First-principles data

An O atom (of a hydroxyl; neighbours In at 2.22 Å (which has 6 O), In at 2.26 Å (6 O), In at 2.60 Å (7 O); H at 0.975 Å; 0.97 Å from the defect) at interstitial H (charge +1; as a hydroxyl; nearest metals In at 2.6 Å, In at 2.7 Å, In at 2.8 Å, Ga at 2.9 Å and In at 3.5 Å) in amorphous In-Ga oxide (In:Ga = 3:1) was studied in r2SCAN ΔSCF (remark: a learned potential made the glass; without the cell's charged background, about 0.2 eV higher per unit of positive charge), where its XPS chemical shift ΔE_b of the O 1s level relative to its mean in the defect-free film equals 1.54 eV. the aqueous cleavage of the Ge-H bond of GeH3-H by water (3 further explicit waters, in pure water, direct path with no adduct) was studied in DLPNO-CCSD(T)/CBS//B3LYP-D4 plus ωB97M-V/SMD solvation (remark: this method missed its lab check; the change with temperature is unreliable; ωB97M-V's barriers for Ge and SiGe are far above those from measured etch rates), where its log10 of the reaction rate per bond in 1/s from the Eyring equation for pure water at 80 °C equals -19.1 and its log10 of the reaction rate per bond in 1/s from the Eyring equation for pure water at 160 °C equals -14.5. Within r2SCAN+rVV10, Sb-substituted Pbca ZrO2 (antipolar orthorhombic), Sb/(all cations) = 6.25%, compensating O vacancy site fraction = 1.56% (zero pressure, one Zr30Sb2O63 SQS) is found to have an effective coordination number (ECN) of Sb of 5.2, an average bond length of Sb of 2.191 Å, an effective coordination number (ECN) of Zr of 6.8, an average bond length of Zr of 2.148 Å, an effective coordination number (ECN) of O of 3.4 and an average bond length of O of 2.148 Å. Within HSE06 + Boltzmann transport with a constant mean free path, B2 ScPt (space group Pm-3m, #221) (cell and coordinates from the r²SCAN meta-GGA) (remark: the same calculation in r2SCAN missed its lab check; the lattice has imaginary phonons at 295 K in one or more functionals) is found to have a low-field ordinary Hall constant at 295 K (positive if hole-like) of 0.023 ×10⁻¹⁰ m³/C. An S atom (in OS; bonded to O, and to Ni and Al of the surface) of reacted SOCl2 (split into OS (on Al and Ni) and 2 × Cl (on Al and Ni)) on bare NiAl(110) (coverage 1.08 per nm²) was studied in RPBE ΔSCF on r2SCAN+rVV10 geometries (remark: not checked against measurements; other products may be lower), where its S 2p3/2 CLS after adding the surface's pre-adsorption work function (ref. S bonded to O and 2 Cl in SOCl2 gas) equals -6.84 eV. The reaction N-H* + B2H6 → N-B2H5* + H2 on amorphous Si2N2O functionalized with NH2 at 1.7/nm², OH at 3.4/nm² and NH at 3.4/nm² (supercell area 1.18 nm², p_gas = 10 Pa) was studied in transition-state theory on optB88-vdW//r2SCAN+rVV10 (remark: r2SCAN+rVV10 missed its lab check on sticking probabilities; a lower path may exist; its edge-sharing tetrahedra may be unusually reactive; one patch of a glass that a learned potential made; other bonds change too; the slab has a lower form; with estimated vibrations), where its log10 of the first-order rate constant for reaction of the adsorbed species, in s⁻¹, at 250 °C equals 0.1. Lu-doped zinc-blende Al0.67Sc0.33N (12.5% of cations replaced) (zero pressure, one Al26Sc16Lu6N48 SQS) was studied in HSE06 on r2SCAN+rVV10 geometries (remark: this method missed its lab check), where its calculated bandgap (counting any defect levels) equals 3.7 eV. Within transition-state theory on HSE06-D3(BJ)//r2SCAN+rVV10, the reaction NH3(g) + CH3* → NH2* + CH4(g) (exchange with a surface group; the molecule's H atom bonds to the surface group's C atom, and the rest of the molecule stays on the surface) at a surface Ga atom on otherwise clean GaN(10-10), strained by −3.0% in its plane (a neighbouring N bears H, 1.24 nm² cell) (remark: not checked against measurements) is found to have a decadic logarithm of the rate per available site in 1/s, from the gas phase over the barrier, at 1 Torr and 700 °C of 2.5, a decadic logarithm of the rate per available site in 1/s, from the gas phase over the barrier, at 1 Torr and 900 °C of 2.5, a decadic logarithm of the rate per available site in 1/s, from the gas phase over the barrier, at 1 Torr and 1100 °C of 2.5, a log10 k (s⁻¹) for barrier crossing from the adsorbed state, 700 °C of 5.0, a log10 k (s⁻¹) for barrier crossing from the adsorbed state, 900 °C of 6.4 and a log10 k (s⁻¹) for barrier crossing from the adsorbed state, 1100 °C of 7.4.